First-principles data

* CaNiCu2 (R3m): DFT-HSE06 formation energy from the elements 0.0 eV atom⁻¹
* TiMoPt2Al4 (Pmmm): DFT-PBEsol formation energy from the elements -0.6 eV atom⁻¹
* Cs2V2TeSSe4 (P1): rev-vdW-DF2 formation energy from the elements -0.9 eV atom⁻¹
* Pb4HgZnTe6 (P3m1): DFT-HSE06 formation energy from the elements -0.3 eV atom⁻¹
* PbCdTe2 (P3m1): r2SCAN+rVV10 formation energy from the elements -0.4 eV atom⁻¹
* LiMgPdSn-type MnCoNiAl: PET-OMat-S (machine-learned potential) formation energy from the elements -0.4 eV atom⁻¹
* Mo6IrCu (Pm-3): DFT-PBEsol formation energy from the elements 0.0 eV atom⁻¹
* ZrTeHCl (R3m): rVV10 formation energy from the elements -1.1 eV atom⁻¹
* Sc3WRu4 (P4/mmm): DFT-PBEsol formation energy from the elements -0.4 eV atom⁻¹
* MgYNS (P4/mmm): PET-OMat-S+D3(BJ) (machine-learned potential) formation energy from the elements -1.5 eV atom⁻¹
* YTlGeBr6 (P312): mBEEF formation energy from the elements -1.5 eV atom⁻¹
* Rh7Al (Fm-3m): OFR2 formation energy from the elements -0.3 eV atom⁻¹
* Y2AgAu3In2 (P-4m2): r2SCAN+rVV10 (remark: doubtful: it includes the strain energy of another functional's geometry) formation energy from the elements -0.7 eV atom⁻¹
* CsNaCdS2 (I-4m2): r2SCAN-L formation energy from the elements -1.1 eV atom⁻¹
* ZrVO4 (Pc): r2SCAN+rVV10 formation energy from the elements -3.2 eV atom⁻¹
* TiTaMoRu (P4mm): DFT-HSE06 (remark: doubtful: it includes the strain energy of another functional's geometry) formation energy from the elements -0.5 eV atom⁻¹